First-principles data

Within r²SCAN, Cs2RbVF6 (P-1) is found to have a net magnetization of 0.20 μB/atom.